Simulation summary

Q: What does DFT-r2SCAN give for Sn7Ge6Si3 (space group Pm)?
A: The lattice constant a is 5.951 Å, the lattice constant b is 4.245 Å and the lattice constant c is 17.27 Å.